Simulation summary

1. hexagonal Y₅MnGa₃ (P6₃/mcm): r²SCAN D_calc 5.32 g/cm3, E_compound − E_competing phases 113 meV atom⁻¹, energy of cohesion 4.04 eV atom⁻¹, Fermi-level density of states 0.65 per eV per atom